We ran HSE06 on a neutral Mn-site vacancy (V$_{Mn}$) in MnPd$_7$ [Fm$\bar{3}$m] (32-atom simulation cell) (remark: not the ground state) and found that its density of states within about 0.4 eV of the Fermi level is 0.536 states/eV per atom, its spin polarisation near the Fermi level is -68.81 % and its largest spin moment on one atom is 4.475 μB.
When Sr$_2$Pt$_4$CuAl$_3$ [P$\bar{4}$m2] is calculated with MS0, the density of states within about 0.4 eV of the Fermi level is 0.436 states/eV per atom.
We ran HSE06 on Mo2C [Pbcn] and found that its density of states within about 0.4 eV of the Fermi level is 0.426 states/eV per atom.
We ran r²SCAN on Cr incorporated on the Mo sublattice (Cr$_{Mo}$) in MoFe$_2$Al [Fm$\bar{3}$m] (1 of 8 replaced) (remark: not the ground state; doubtful) and found that its density of states within about 0.4 eV of the Fermi level is 0.609 states/eV per atom, its spin polarisation near the Fermi level is 38.22 %, its net spin moment of the cell is 7.356 μB and its largest spin moment on one atom is 2.549 μB.
When gamma-trititanium pentaoxide is calculated with AM05, the density of states within about 0.4 eV of the Fermi level is 0.726 states/eV per atom.
When Mo incorporated on the vanadium sublattice (Mo$_{V}$) in NbV$_2$C [Cmcm] (1 of 12 replaced) is calculated with PBEsol, the density of states within about 0.4 eV of the Fermi level is 0.497 states/eV per atom.
When neutral Co on the Al site (Co$_{Al}$) (site 2 of 2) in TiCo$_4$Al$_3$ [I4/mmm] (32-atom simulation cell) is calculated with r²SCAN, the density of states within about 0.4 eV of the Fermi level is 0.406 states/eV per atom, the spin polarisation near the Fermi level is 48.70 %, the net spin moment of the cell is 10.48 μB and the largest spin moment on one atom is 2.161 μB.
When Nb$_8$RhCo$_2$Sb$_4$ [I$\bar{4}$2m] is calculated with PBEsol, the density of states within about 0.4 eV of the Fermi level is 0.775 states/eV per atom.
We ran PBEsol on Sb incorporated on the Si sublattice (Sb$_{Si}$) (next to 4 Hf and 4 Si) in hafnium disilicide [C2/c] (1 of 20 replaced) and found that its density of states within about 0.4 eV of the Fermi level is 0.305 states/eV per atom.
When Ti$_3$Pd$_5$ [P4/mmm] is calculated with r2SCAN+D3(BJ), the density of states within about 0.4 eV of the Fermi level is 0.689 states/eV per atom.
When ordered Zr$_{1.5}$Ti$_{1.5}$Au [Pmm2] is calculated with HSE12s, the density of states within about 0.4 eV of the Fermi level is 0.695 states/eV per atom.
When HfPtTe$_4$ [P$\bar{3}$m1] is calculated with MVS (remark: doubtful), the density of states within about 0.4 eV of the Fermi level is 0.160 states/eV per atom.
We ran vdW-DF on a neutral Pt vacancy in PtPd3In4 [R3] (32-atom cell) (remark: doubtful) and found that its density of states within about 0.4 eV of the Fermi level is 0.299 states/eV per atom.
When Pt$_2$Ge [P31m] is calculated with vdW-DF3-opt1, the density of states within about 0.4 eV of the Fermi level is 0.226 states/eV per atom.
We ran r²SCAN on Pt incorporated on the Pd sublattice (Pt$_{Pd}$) in LaPdGa [P$\bar{6}$m2] (x_Pt = 16.7%) and found that its density of states within about 0.4 eV of the Fermi level is 0.708 states/eV per atom.
We ran MS0 on Bi incorporated on the Sb sublattice (Bi$_{Sb}$) (4-fold site) in La$_2$Pd$_4$AuSb$_3$ [C222] (1 of 9 replaced) and found that its density of states within about 0.4 eV of the Fermi level is 0.436 states/eV per atom.
When Sb incorporated on the Se sublattice (Sb$_{Se}$) (site 4 of 5) in ordered PtS$_{0.2}$SeTe$_{0.8}$ [P3m1] (1 of 15 replaced) is calculated with r2SCAN+D3(BJ)-ATM, the density of states within about 0.4 eV of the Fermi level is 0.319 states/eV per atom.
When S incorporated on the C sublattice (S$_{C}$) in TiTaAlC [P$\bar{6}$m2] (1 of 8 replaced) is calculated with LDA, the density of states within about 0.4 eV of the Fermi level is 0.401 states/eV per atom.
When a neutral C-site vacancy (V$_{C}$) (site 1 of 2) in ZrTi$_5$C$_6$ [C2/m] (36-atom simulation cell) is calculated with PBEsol, the density of states within about 0.4 eV of the Fermi level is 0.216 states/eV per atom.
We ran PBEsol on TaMoN [Cm] and found that its density of states within about 0.4 eV of the Fermi level is 0.576 states/eV per atom.
We ran AM05 on Ca incorporated on the Nb sublattice (Ca$_{Nb}$) in 211 MAX phase Nb$_2$AlC (x_Ca = 25%) and found that its density of states within about 0.4 eV of the Fermi level is 0.549 states/eV per atom.
When Au incorporated on the Cu sublattice (Au$_{Cu}$) in Ti$_2$CuH$_2$ [I4/mmm] (1 of 5 replaced) is calculated with r²SCAN, the density of states within about 0.4 eV of the Fermi level is 0.726 states/eV per atom.
We ran TM on O incorporated on the N sublattice (O$_{N}$) (site 3 of 4) in Hf$_5$Zr$_2$C$_3$N$_4$ [Cm] (1 of 12 replaced) and found that its density of states within about 0.4 eV of the Fermi level is 0.247 states/eV per atom.
We ran PBEsol on a neutral N-site vacancy (V$_{N}$) in cobalt cyanamide [P6$_3$/mmc] (32-atom simulation cell) and found that its density of states within about 0.4 eV of the Fermi level is 0.442 states/eV per atom, its spin polarisation near the Fermi level is 2.43 %, its net spin moment of the cell is 0.257 μB and its largest spin moment on one atom is 0.202 μB.